Simulation summary

compound, system, functional, remark, result
reaction of adsorbed MoOF₄ with adsorbed AlH₂ to form adsorbed MoOF₃ and AlH₂F on Mo(110), -, harmonic transition-state theory on rev-vdW-DF2, this method missed its lab check on barriers, "200 °C forward rate constant per site at unit coverages, log10(k/s⁻¹) 9.4; 300 °C forward rate constant per site at unit coverages, log10(k/s⁻¹) 9.9; 400 °C forward rate constant per site at unit coverages, log10(k/s⁻¹) 10.3; log10 of the reverse rate constant in s⁻¹ at 300 °C, per site at unit coverages -2.5"
m-hafnium oxide, "complex of silicon on the hafnium site and yttrium on the hafnium site (Si_Hf–Y_Hf), charge -1, C1 symmetry, local vibrational mode: the highest of 3, mainly a stretch of O-Si", r2SCAN, "its lab check passed, but had no case like this; the structure may be metastable in r2SCAN", harmonic vibrational wavenumber 929 cm⁻¹; harmonic wavenumber for ²⁸Si → ³⁰Si isotopic substitution at the Si atom of the defect 918 cm⁻¹; harmonic frequency ω with an O atom 1.63 Å away from the defect's Si labeled as ¹⁸O instead of ¹⁶O 894 cm⁻¹
"rearranged form of bare C54-TiSi2(001), after adsorbing 5.1 Cl per nm²", "reaction 1/2 Cl2(g) → Cl(surface), 1.57 nm^2 surface supercell", RPBE//r2SCAN+rVV10, "not checked against measurements; a rebuilt layer, which a real surface needn't reach", mean reaction energy between zero coverage and this coverage -2.31 eV; mean reaction energy between 3.8 nm⁻² and this coverage -2.26 eV
reaction MoBr₄(g) + e⁻ → MoBr₃(g) + Br⁻(g), -, B2GP-PLYP-D3(BJ)//ωB97X-D3(BJ), not checked against measurements, thermodynamic energy threshold E_thr at 0 K -0.17 eV
"NiSi(010) (clean surface, Pnma indexing, b = shortest axis)", "surface Ni atom (bonded to 3 Si, and to N of the adsorbate; 0.2 Å above the adsorbate-free surface's top heavy atom) beside reacted NF3 (split into N (on Ni and Si) and 3 × F (on Si)), coverage = 0.89/nm2", r2SCAN+rVV10, "the thin slab distorts; the surface is metastable, as it has a lower form; other products may be lower", Ni-Si bond length (min) 2.27 angstrom; distance from Ni to its farthest bonded Si neighbor 2.40 angstrom; r(Ni_surf–N_ads) 1.89 angstrom
gaseous Hf(NHMe)4, name: tetrakis(methylamido)hafnium, binary-encounter-Bethe (BEB) theory on Hartree-Fock orbitals with an ωB97M-V threshold, not checked against measurements; Hartree-Fock's electronic state may differ from DFT's, total electron-impact ionization cross section at 70 eV 25.6 Å²; total electron-impact ionization cross section at 100 eV 25.0 Å²; total electron-impact ionization cross section at 200 eV 20.0 Å²; total electron-impact ionization cross section at 500 eV 11.8 Å²; total electron-impact ionization cross section at 1000 eV 7.15 Å²
N on O's site in amorphous In-Zn oxide (In:Zn = 1:2), "at an O site originally bonded to Zn at 1.86 Å, Zn at 1.90 Å, Zn at 1.90 Å", DD-PBE0, "a learned potential made the glass; not checked against measurements, and a related check on crystals missed; a single hole may be bound too weakly; one site in one model", effective electron–electron correlation energy U 0.18 eV
clean W(110), "reaction MoF6 → MoF6* (between the inhibitors) at a full inhibitor layer of pyridine (bound by pyridine → C5H4N* + ½ H2; 4.7 per nm²), less one molecule per cell,, lateral cell area 1.48 nm², under 10 Pa of gas", transition-state theory on r2SCAN+rVV10, "not checked against measurements; from a constrained structure, not a true saddle; other bonds change too; the adsorbed precursor is ionized, so this holds only at about one per cell; the inhibitors move aside, over an unknown barrier; the top may be a constrained point on the way into the layer; with estimated vibrations", "log10(r_net / s⁻¹) per site at 250 °C, competing reactions neglected 4.2; log10(r_net / s⁻¹) per site at 400 °C, competing reactions neglected 4.1; log10(r_net / s⁻¹) per site at 550 °C, competing reactions neglected 4.0"
amorphous SiO2 with 4.1 OH per nm², "reaction O-H* + MoO2Cl2 → O-MoO2Cl* + HCl at a full inhibitor layer of butylphosphonic acid (bound by BuPO3H2 + OH* → PC4H10O3* + H2O; 3.4 per nm²), less one molecule per cell,, 1.45 nm² cell", r2SCAN+rVV10, an unconfirmed saddle; one patch of a glass that a learned potential made; the slab has a lower form, interatomic distance between the reacting hydrogen and chlorine atoms at the transition state 1.42 angstrom; interatomic distance between the reacting molybdenum and oxygen atoms at the transition state 2.11 angstrom; interatomic distance between the reacting oxygen and hydrogen atoms at the transition state 1.41 angstrom; interatomic distance between the reacting molybdenum and chlorine atoms at the transition state 2.90 angstrom
AlN in the NaCl (B1) structure containing 16.7% beryllium and 16.7% hafnium on the metal sites, "zero pressure, one Al₃₂Be₈Hf₈N₄₈ SQS", HSE06 on r2SCAN+rVV10 geometries, not checked against measurements, "VBM relative to wurtzite, aligned at the anions 0.24 eV; conduction-band offset relative to the wurtzite phase, aligned at the anions -0.28 eV"
aqueous cleavage of the Si-N bond of Si(NH2)2(OH)-NHSiH3 (a cluster model of silicon nitride) by NH2OH (by its O), "plus 3 explicit H2O, etchant conc. 1 M, proceeding associatively", PBE0-D3(BJ)/SMD//B3LYP-D4, "this method missed its lab check; in ωB97M-V/SMD it lies below a neighboring minimum, so is no barrier from that side", Gibbs free energy of the second transition state (H transfer) relative to the separated reactants at 25 °C 9.2 kJ mol⁻¹
Ca-doped wurtzite ZnO with Ca on 33.3% of cation sites, "zero pressure, one Zn₃₂Ca₁₆O₄₈ SQS", r2SCAN+rVV10, -, volume per cation 26.37 Å^3; ratio of the c to the a lattice parameter 1.514; mean wurtzite internal parameter u 0.4009